When beryllium substituting for carbon (Be_C) in 4H-SiC (space group P6_3mc, No. 186) (4H polytype, charge +1, spin 3/2, on the quasi-cubic site of C, about C3v symmetry, nucleus: Si with 4 C at 1.87 to 1.89 Å, 4.79 Å from the atom with the most spin, mean of 6 alike) is calculated with PBEsol on HSE06 geometries (remark: this charge is never the stable one), the atomic spin population (Voronoi partitioning) is 0.015 electrons.

When Si on Hf's site next to Y on Hf's site in monoclinic HfO2 (space group P21/c) (charge 0, spin 1/2, about C1 symmetry, nucleus: Hf with 7 O at 2.02 to 2.32 Å, 2.12 Å from the atom with the most spin) is calculated with hybrid DFT (HSE06) (remark: a lower, rearranged state exists), the atomic spin population (Voronoi partitioning) is -0.002 electrons and the d contribution to the site's PAW-sphere spin magnetisation is -0.002 electrons.

When a tin–vacancy defect pair (Sn_Ge–V_Si) in zinc-blende Si0.5Ge0.5 (space group F-43m, No. 216) (an ordered alloy, charge +1, spin 1/2, about Cs symmetry, nucleus: Si with 3 Ge at 2.39 to 2.44 Å and 1 Sn at 2.71 Å, 4.37 Å from the atom with the most spin, mean of 2 alike) is calculated with PBEsol on HSE06 geometries (remark: sensitive to the k-mesh), the atomic spin population (Voronoi partitioning) is 0.012 electrons.

We ran PBEsol on HSE06 geometries on interstitial Pt in wurtzite GaN (space group P63mc) (charge +1, spin 1/2, about C1 symmetry, nucleus: Pt with 3 N at 1.95 to 2.45 Å and 5 Ga at 2.23 to 2.67 Å, part of the defect and with the most spin) and found that its atomic spin population (Voronoi partitioning) is 0.297 electrons.

We ran DD-PBE0 on HSE06 geometries on zinc substituting for yttrium (Zn_Y) in cubic Y2O3 (charge 0, spin 1/2, on the Y site with 6 O at a mean 2.28 Å, about C1 symmetry, nucleus: Y with 6 O at 2.25 to 2.29 Å, 2.26 Å from the atom with the most spin) (remark: a lower, rearranged state exists) and found that its atomic spin population (Voronoi partitioning) is -0.012 electrons.

When Zn on Si's site next to interstitial Na in diamond cubic Si (space group Fd-3m) (charge 0, spin 1/2, about Cs symmetry, nucleus: Si with 4 Si at 2.35 to 2.36 Å, 6.05 Å from the atom with the most spin, mean of 2 alike) is calculated with DD-PBE0 on HSE06 geometries (remark: probably depends on the cell's size), the atomic spin population (Voronoi partitioning) is 0.024 electrons.

We ran PBEsol on HSE06 geometries on a magnesium–sulfur defect pair (Mg_Si–S_O) in quartz (SiO2) (space group P3_221, No. 154) (charge -1, spin 1/2, about C1 symmetry, nucleus: Si with 3 O at 1.61 Å and 1 S at 2.08 Å, 2.08 Å from the atom with the most spin) and found that its atomic spin population (Voronoi partitioning) is 0.021 electrons.

When Zn on Al's site next to Zr on Al's site in wurtzite AlN (space group P63mc) (charge -1, spin 1/2, about Cs symmetry, nucleus: Al with 4 N at 1.84 to 1.90 Å, 3.26 Å from the atom with the most spin, mean of 2 alike) is calculated with hybrid DFT (HSE06), the atomic spin population (Voronoi partitioning) is 0.007 electrons, the spin-up minus spin-down s occupation in the atom's PAW sphere is 0.002 electrons, the l = 1 component of the spin population in the atom's PAW sphere is 0.002 electrons and the d contribution to the site's PAW-sphere spin magnetisation is 0.001 electrons.

We ran r²SCAN on HSE06 geometries on Al on Ti's site next to F on O's site in rutile TiO2 (space group P42/mnm) (charge -1, spin 1/2, about C1 symmetry, nucleus: Ti with 6 O at 1.98 to 2.04 Å, with the most spin) and found that its atomic spin population (Voronoi partitioning) is 0.495 electrons.

We ran DD-PBE0 on HSE06 geometries on a titanium–vacancy defect pair (Ti_Zr–V_O) in monoclinic ZrO2 (charge -1, spin 1/2, on the O site with 3 Zr at a mean 2.09 Å, about C1 symmetry, nucleus: Zr with 6 O at 2.04 to 2.29 Å, 3.85 Å from the atom with the most spin) and found that its atomic spin population (Voronoi partitioning) is -0.104 electrons.

When a tin–vacancy defect pair (Sn_In–V_P) in InP (charge +1, spin 1/2, about Cs symmetry, nucleus: In with 4 P at 2.55 to 2.57 Å, 7.27 Å from the atom with the most spin, mean of 2 alike) is calculated with DD-PBE0 on HSE06 geometries (remark: this charge is never the stable one), the atomic spin population (Voronoi partitioning) is 0.012 electrons.

When the phosphorus–vacancy pair (E center) (P_Ge–V_Ge) in Ge (at the measured lattice, charge -2, spin 1/2, about Cs symmetry, nucleus: Ge with 4 Ge at 2.46 to 2.51 Å, 4.43 Å from the atom with the most spin, mean of 2 alike) is calculated with hybrid DFT (HSE06) (remark: probably depends on the cell's size; sensitive to the k-mesh), the atomic spin population (Voronoi partitioning) is 0.014 electrons, the spin-up minus spin-down s occupation in the atom's PAW sphere is 0.002 electrons and the l = 1 component of the spin population in the atom's PAW sphere is 0.007 electrons.

We ran DD-PBE0 on HSE06 geometries on copper substituting for lanthanum (Cu_La) in hexagonal La2O3 (charge +2, spin 1, about C1 symmetry, nucleus: La with 7 O at 2.29 to 2.70 Å, 2.69 Å from the atom with the most spin) (remark: a lower, rearranged state exists) and found that its atomic spin population (Voronoi partitioning) is 0.012 electrons.

We ran PBEsol on HSE06 geometries on a hafnium–oxygen defect pair (Hf_Al–O_i) in alpha-Al2O3 (charge +2, spin 1/2, about C1 symmetry, nucleus: Hf with 7 O at 1.98 to 2.45 Å, part of the defect, 2.45 Å from the atom with the most spin) and found that its atomic spin population (Voronoi partitioning) is -0.002 electrons.

We ran hybrid DFT (HSE06) on cadmium substituting for silicon (Cd_Si) in β-Si3N4 (space group P6_3/m, No. 176) (charge -1, spin 1/2, about Cs symmetry, nucleus: Si with 4 N at 1.64 to 1.77 Å, 3.61 Å from the atom with the most spin, mean of 2 alike) and found that its atomic spin population (Voronoi partitioning) is 0.001 electrons, its l = 1 component of the spin population in the atom's PAW sphere is -0.001 electrons and its d contribution to the site's PAW-sphere spin magnetisation is 0.001 electrons.

When F on O's site next to F on O's site in HfZrO4 (space group Pc) (polar orthorhombic phase, Hf and Zr in alternate (001) planes, charge -1, spin 1/2, on the O site with 1 Hf and 2 Zr at a mean 2.11 Å and the O site with 1 Hf and 2 Zr at a mean 2.11 Å, about C1 symmetry, nucleus: F with 1 Hf at 2.19 Å, 2 Zr at 2.20 to 2.34 Å and 1 O at 2.49 Å, part of the defect, 2.2 Å from the atom with the most spin) is calculated with PBEsol on HSE06 geometries (remark: this charge is never the stable one), the atomic spin population (Voronoi partitioning) is 0.053 electrons.

We ran hybrid DFT (HSE06) on O on P's site next to Te on P's site in zinc-blende GaP (space group F-43m) (charge +1, spin 1/2, about C1 symmetry, nucleus: P with 4 Ga at 2.32 to 2.37 Å, 2.37 Å from the atom with the most spin) (remark: this charge is never the stable one) and found that its atomic spin population (Voronoi partitioning) is 0.056 electrons, its spin-up minus spin-down s occupation in the atom's PAW sphere is 0.004 electrons, its l = 1 component of the spin population in the atom's PAW sphere is 0.020 electrons and its d contribution to the site's PAW-sphere spin magnetisation is 0.004 electrons.

We ran PBEsol on HSE06 geometries on calcium substituting for tin (Ca_Sn) in rutile SnO2 (space group P4_2/mnm, No. 136) (charge 0, spin 1, about C2v symmetry, nucleus: Sn with 6 O at 2.00 to 2.13 Å, 2.13 Å from the atom with the most spin, mean of 2 alike) and found that its atomic spin population (Voronoi partitioning) is -0.006 electrons.